| compound | space group | case | functional | remark | result |
|---|---|---|---|---|---|
| GeSi3O8 | C2 | +1.2% biaxial strain in the (001) plane | PBE | - | calculated minimum direct energy gap 4.974 eV |
| Ni2CoMn | #47 | uniaxial strain ∥ [100]: -3%, transverse dimensions constant | PBEsol | - | total magnetic moment per atom 0.00 μB/atom |
| EuGd2O3 | #44 | +3% [100] uniaxial strain | PBE | - | lattice constant a 3.946 Å; lattice constant b 11.45 Å; unit-cell edge length c 5.337 Å; ρ_calc 7.087 g cm⁻³; average nearest-neighbor distance ⟨dNN⟩ 2.310 Å; minimum first-shell coordination distance d_min of Gd 2.274 Å |
| BiIn2Al2As2Sb | #25 | uniaxial strain ∥ [010]: -3%, transverse dimensions constant | PBE | - | average nearest-neighbor distance ⟨dNN⟩ 2.603 Å; minimum first-shell coordination distance d_min of Al 2.513 Å; maximum distance from Al to its first-shell neighbors 2.722 Å |
| HfW5CN5 | #156 | fixed Ti5HfCN5 cell | PBEsol | - | average nearest-neighbor distance ⟨dNN⟩ 2.104 Å; average nearest-neighbor distance at the 6-coordinate W site 2.129 Å |
| RuIrCo | Imm2 | -2.4% uniaxial strain along [001] | PET-OMat-S (machine-learned potential) | - | strain energy 10.85 meV atom⁻¹; tension-positive uniaxial stress -11.70 GPa |
| PtTiS4 | #10 | - | PBE | doubtful: the gap is so narrow that the bands may be inverted | orientationally averaged effective hole mass (harmonic average) 0.416 m₀ |
| WSSe | #187 | (0001) plane strained biaxially by -1% | SCAN | doubtful | effective mass of electrons 0.44 m₀ |